Computed values

[DFT-r2SCAN] intermetallic Sr₂NiRhSn₄ [Amm2]: first-neighbor distance r(Ni–Sn) = 2.68 Å, first-neighbor distance r(Rh–Sn) = 2.72 Å, first-neighbor distance r(Sr–Ni) = 3.23 Å, first-neighbor distance r(Sr–Rh) = 3.24 Å
[r2SCAN+rVV10] CsK3U2Te6 [C2/m]: first-neighbor distance r(U–Te) = 3.07 Å, first-neighbor distance r(K–Te) = 3.34 Å, first-neighbor distance r(Cs–Te) = 3.59 Å
[DFT-r2SCAN] Sr2Ga3 [Cmcm]: smallest gallium–gallium separation d_min = 2.49 Å, first-neighbor distance r(Sr–Ga) = 3.31 Å
[DFT-r2SCAN] intermetallic Ti₃Au₂ [I4/mmm]: first-neighbor distance r(Ti–Au) = 2.73 Å, smallest titanium–titanium separation d_min = 2.88 Å
[r2SCAN+U] Cs₄Cu₃F₁₀ (cesium copper fluoride) [C2/m]: first-neighbor distance r(Cu–F) = 1.86 Å, first-neighbor distance r(Cs–F) = 3.02 Å
[r2SCAN+rVV10] K2NaAlSb2 [Ibam]: first-neighbor distance r(Al–Sb) = 2.75 Å, first-neighbor distance r(Na–Sb) = 3.11 Å, first-neighbor distance r(K–Sb) = 3.51 Å
[r2SCAN+rVV10] Hg2ReF6 [Cmmm]: first-neighbor distance r(Re–F) = 1.89 Å, smallest mercury–mercury separation d_min = 2.72 Å
[r2SCAN+rVV10] Rb₃AcBi₂Se₆ (rubidium actinium bismuth selenide) [C2/m]: first-neighbor distance r(Bi–Se) = 2.98 Å, first-neighbor distance r(Ac–Se) = 3.10 Å, first-neighbor distance r(Rb–Se) = 3.37 Å
[r2SCAN+rVV10] Ca₅PuTe₆ (calcium plutonium telluride) [C2/m]: first-neighbor distance r(Ca–Te) = 3.16 Å, first-neighbor distance r(Pu–Te) = 3.20 Å
[DFT-r2SCAN] BaGeSi₃O₉ [P-6c2]: first-neighbor distance r(Si–O) = 1.61 Å, first-neighbor distance r(Ge–O) = 1.87 Å, first-neighbor distance r(Ba–O) = 2.76 Å
[r2SCAN+U] FeGeIrO₆ [P-31c]: first-neighbor distance r(Ge–O) = 1.89 Å, first-neighbor distance r(Ir–O) = 1.95 Å, first-neighbor distance r(Fe–O) = 2.05 Å
[DFT-r2SCAN] V₄Si₂C [Pbam]: first-neighbor distance r(V–C) = 2.01 Å, first-neighbor distance r(V–Si) = 2.48 Å
[r2SCAN+rVV10] C₄H₅ON₂Br [P-1]: first-neighbor distance r(H–N) = 1.01 Å, first-neighbor distance r(C–H) = 1.09 Å, first-neighbor distance r(C–N) = 1.33 Å, first-neighbor distance r(C–O) = 1.34 Å, smallest carbon–carbon separation d_min = 1.36 Å, first-neighbor distance r(C–Br) = 1.86 Å
[DFT-r2SCAN] Na6P4O10·4H2O [P-1]: first-neighbor distance r(H–O) = 0.97 Å, first-neighbor distance r(P–O) = 1.52 Å, first-neighbor distance r(Na–O) = 2.26 Å
[r2SCAN+rVV10] Ca₁₂Bi₄N₃Se [Im-3m]: first-neighbor distance r(Ca–N) = 2.28 Å, first-neighbor distance r(Ca–Se) = 2.73 Å, first-neighbor distance r(Ca–Bi) = 3.54 Å
[DFT-r2SCAN] intermetallic Ti₆Rh₂Al [C2/m]: first-neighbor distance r(Ti–Rh) = 2.61 Å, first-neighbor distance r(Rh–Al) = 2.72 Å
[DFT-r2SCAN] intermetallic Pd₃InAl [P2₁/m]: first-neighbor distance r(Pd–Al) = 2.45 Å, first-neighbor distance r(Pd–In) = 2.64 Å
[DFT-r2SCAN] Ca₃Pd₄Si₄ (calcium palladium silicide) [I-43m]: first-neighbor distance r(Pd–Si) = 2.30 Å, first-neighbor distance r(Ca–Si) = 3.08 Å
[DFT-r2SCAN] SrCoRuSi₂ (strontium cobalt ruthenium silicide) [I-4m2]: first-neighbor distance r(Co–Si) = 2.31 Å, first-neighbor distance r(Ru–Si) = 2.31 Å, first-neighbor distance r(Sr–Si) = 3.27 Å
[DFT-r2SCAN] intermetallic TiGa₃ [Pm-3m]: first-neighbor distance r(Ti–Ga) = 2.79 Å
[DFT-r2SCAN] intermetallic Ca₅YPd₆ [Cmmm]: first-neighbor distance r(Y–Pd) = 2.95 Å, first-neighbor distance r(Ca–Pd) = 2.98 Å
[r2SCAN+rVV10] Hg(NO3)(OH) [P21/c]: first-neighbor distance r(H–O) = 0.99 Å, first-neighbor distance r(N–O) = 1.24 Å, first-neighbor distance r(Hg–O) = 2.10 Å
[DFT-r2SCAN] EuFeOSe [Cmc2₁]: first-neighbor distance r(Fe–O) = 1.90 Å, first-neighbor distance r(Eu–O) = 2.41 Å, first-neighbor distance r(Fe–Se) = 2.56 Å
[DFT-r2SCAN] Ac2Au3Al4Ge [P-4m2]: first-neighbor distance r(Au–Al) = 2.57 Å, first-neighbor distance r(Al–Ge) = 2.64 Å, first-neighbor distance r(Ac–Al) = 3.45 Å
[DFT-r2SCAN] Y₂ZnSi₂ (yttrium zinc silicide) [C2/m]: smallest silicon–silicon separation d_min = 2.32 Å, first-neighbor distance r(Zn–Si) = 2.40 Å, first-neighbor distance r(Y–Si) = 2.92 Å, first-neighbor distance r(Y–Zn) = 2.98 Å
[r2SCAN+rVV10] GdFeCl (gadolinium iron chloride) [P-3m1]: smallest iron–iron separation d_min = 2.23 Å, first-neighbor distance r(Gd–Cl) = 2.81 Å
[DFT-r2SCAN] Ag₂Zn(SCN)₄ [C2/c]: first-neighbor distance r(C–N) = 1.16 Å, first-neighbor distance r(C–S) = 1.63 Å, first-neighbor distance r(Zn–N) = 1.95 Å, first-neighbor distance r(Ag–S) = 2.56 Å
[r2SCAN+U] Li₄MnTiW₂O₁₂ [P1]: first-neighbor distance r(W–O) = 1.82 Å, first-neighbor distance r(Ti–O) = 1.84 Å, first-neighbor distance r(Mn–O) = 1.85 Å, first-neighbor distance r(Li–O) = 1.98 Å
[DFT-r2SCAN] Sc₂FeRu₂Rh₃B₂ [Pbam]: first-neighbor distance r(Ru–B) = 2.14 Å, first-neighbor distance r(Rh–B) = 2.20 Å, first-neighbor distance r(Fe–Ru) = 2.59 Å, first-neighbor distance r(Sc–B) = 2.60 Å
[DFT-r2SCAN] intermetallic Hf₃Al [Pm-3m]: first-neighbor distance r(Hf–Al) = 3.05 Å, smallest hafnium–hafnium separation d_min = 3.05 Å
[DFT-r2SCAN] PdPt₆Sb (palladium platinum antimonide) [P4/mmm]: first-neighbor distance r(Pd–Pt) = 2.80 Å, smallest platinum–platinum separation d_min = 2.80 Å, first-neighbor distance r(Pt–Sb) = 2.83 Å
[r2SCAN+rVV10] RbNdSnBr₆ (rubidium neodymium tin bromide) [P312]: first-neighbor distance r(Nd–Br) = 2.90 Å, first-neighbor distance r(Sn–Br) = 2.97 Å, first-neighbor distance r(Rb–Br) = 3.38 Å